Computed values

When the (001) BiAsN surface in Cm (Bi-terminated, with As beneath, from the bulk band edges) is calculated with HSE06, the CBM depth below vacuum is 3.18 eV.

We ran r2SCAN+rVV10 on the (01-18) surface of As2Te2Se in R-3m (ending in Te over As, from the bulk band edges) and found that its CBM depth below vacuum is 4.41 eV.